Simulation summary

| Compound | Symmetry | Method | Calculated band gap [eV] |
|---|---|---|---|
| NaLiHSiB3O8 | P2_1/c | AM05 | 5.4 |
| Bi2Ge3O9 | P6_3/m | PBE0 | 5.4 |